{"compound": "VW8", "space_group": "I4/mmm", "method": "r2SCAN", "imaginary part of the dielectric constant due to interband transitions at 0.5 eV": 14, "imaginary part of the dielectric constant due to interband transitions at 0.75 eV": 24, "imaginary part of the dielectric constant due to interband transitions at 1 eV": 29, "imaginary part of the dielectric constant due to interband transitions at 1.25 eV": 31, "imaginary part of the dielectric constant due to interband transitions at 1.5 eV": 29, "imaginary part of the dielectric constant due to interband transitions at 2 eV": 26}
{"compound": "Ag3InMg2", "space_group": "Cmmm", "method": "r2SCAN", "imaginary part of the dielectric constant due to interband transitions at 0.5 eV": 52, "imaginary part of the dielectric constant due to interband transitions at 0.75 eV": 22, "imaginary part of the dielectric constant due to interband transitions at 1 eV": 18, "imaginary part of the dielectric constant due to interband transitions at 1.25 eV": 16, "imaginary part of the dielectric constant due to interband transitions at 1.5 eV": 20, "imaginary part of the dielectric constant due to interband transitions at 2 eV": 25}
{"compound": "CsCl-type IrY", "method": "r2SCAN", "imaginary part of the dielectric constant due to interband transitions at 3 eV": 7.9, "imaginary part of the dielectric constant due to interband transitions at 5 eV": 14}
{"compound": "dhcp copper", "method": "r2SCAN", "imaginary part of the dielectric constant due to interband transitions at 0.5 eV": 3.0, "imaginary part of the dielectric constant due to interband transitions at 0.75 eV": 2.0, "imaginary part of the dielectric constant due to interband transitions at 1 eV": 2.2, "imaginary part of the dielectric constant due to interband transitions at 1.25 eV": 2.7, "imaginary part of the dielectric constant due to interband transitions at 1.5 eV": 12, "imaginary part of the dielectric constant due to interband transitions at 2 eV": 12}
{"compound": "FeMo2V3", "space_group": "P4/mmm", "method": "r2SCAN", "imaginary part of the dielectric constant due to interband transitions at 3 eV": 22, "imaginary part of the dielectric constant due to interband transitions at 5 eV": 13}
{"compound": "Sn2YZn2", "space_group": "Cmcm", "method": "r2SCAN", "imaginary part of the dielectric constant due to interband transitions at 3 eV": 17, "imaginary part of the dielectric constant due to interband transitions at 5 eV": 5.8}
{"compound": "Sn3SrZn", "space_group": "I4mm", "method": "r2SCAN", "imaginary part of the dielectric constant due to interband transitions at 0.5 eV": 44, "imaginary part of the dielectric constant due to interband transitions at 0.75 eV": 20, "imaginary part of the dielectric constant due to interband transitions at 1 eV": 11, "imaginary part of the dielectric constant due to interband transitions at 1.25 eV": 8.8, "imaginary part of the dielectric constant due to interband transitions at 1.5 eV": 11, "imaginary part of the dielectric constant due to interband transitions at 2 eV": 25}
{"compound": "IrMg6Pt2", "space_group": "P-3m1", "method": "r2SCAN", "imaginary part of the dielectric constant due to interband transitions at 0.5 eV": 54, "imaginary part of the dielectric constant due to interband transitions at 0.75 eV": 45, "imaginary part of the dielectric constant due to interband transitions at 1 eV": 51, "imaginary part of the dielectric constant due to interband transitions at 1.25 eV": 34, "imaginary part of the dielectric constant due to interband transitions at 1.5 eV": 21, "imaginary part of the dielectric constant due to interband transitions at 2 eV": 17}
{"compound": "Sr2Au4GaSn3", "space_group": "P-4m2", "method": "r2SCAN", "imaginary part of the dielectric constant due to interband transitions at 3 eV": 9.5, "imaginary part of the dielectric constant due to interband transitions at 5 eV": 5.5}
{"compound": "YPtAl11", "space_group": "C2/m", "method": "r2SCAN", "imaginary part of the dielectric constant due to interband transitions at 0.5 eV": 184, "imaginary part of the dielectric constant due to interband transitions at 0.75 eV": 112, "imaginary part of the dielectric constant due to interband transitions at 1 eV": 77, "imaginary part of the dielectric constant due to interband transitions at 1.25 eV": 60, "imaginary part of the dielectric constant due to interband transitions at 1.5 eV": 47, "imaginary part of the dielectric constant due to interband transitions at 2 eV": 28}
{"compound": "Al2IrSr", "space_group": "R-3m", "method": "r2SCAN", "imaginary part of the dielectric constant due to interband transitions at 0.5 eV": 0.10, "imaginary part of the dielectric constant due to interband transitions at 0.75 eV": 4.3, "imaginary part of the dielectric constant due to interband transitions at 1 eV": 18, "imaginary part of the dielectric constant due to interband transitions at 1.25 eV": 29, "imaginary part of the dielectric constant due to interband transitions at 1.5 eV": 19, "imaginary part of the dielectric constant due to interband transitions at 2 eV": 10}
{"compound": "Co4Pt5", "space_group": "I4/mmm", "method": "r2SCAN", "imaginary part of the dielectric constant due to interband transitions at 0.5 eV": 144, "imaginary part of the dielectric constant due to interband transitions at 0.75 eV": 100, "imaginary part of the dielectric constant due to interband transitions at 1 eV": 71, "imaginary part of the dielectric constant due to interband transitions at 1.25 eV": 53, "imaginary part of the dielectric constant due to interband transitions at 1.5 eV": 36, "imaginary part of the dielectric constant due to interband transitions at 2 eV": 25}